First-principles data

Sr2PdCu3Sn4 (space group P-4m2) by r2SCAN => reflectance dip wavelength 490 nm, dip reflectance 34 %
Mg3AgGa2 (space group P4/mmm) by r2SCAN => reflectance dip wavelength 510 nm, dip reflectance 68 %
FN₂Ti₂ (space group I4/mmm) by r2SCAN => reflectance dip wavelength 490 nm, dip reflectance 13 %
BaCuIn₆ (space group P4/mmm) by r2SCAN => reflectance dip wavelength 720 nm, dip reflectance 60 %
As₂Hf (space group Pnma) by r2SCAN => reflectance dip wavelength 610 nm, dip reflectance 49 %
HfZr2Pt9 (space group P4/mmm) by r2SCAN => reflectance dip wavelength 540 nm, dip reflectance 54 %
Ca₂NSnSr (space group P4/mmm) by r²SCAN+rVV10 => reflectance dip wavelength 620 nm, dip reflectance 13 %
GaZn₈ (space group I4/mmm) by r2SCAN => reflectance dip wavelength 450 nm, dip reflectance 75 %
La₄Pt₂Ru (space group Pbam) by r2SCAN => reflectance dip wavelength 440 nm, dip reflectance 41 %
B20 AlPd by r2SCAN => reflectance dip wavelength 520 nm, dip reflectance 37 %
Ag₂Ca₃Sn (space group P4/mmm) by r2SCAN => reflectance dip wavelength 460 nm, dip reflectance 43 %
AcAl₂ (space group P6/mmm) by r2SCAN => reflectance dip wavelength 660 nm, dip reflectance 42 %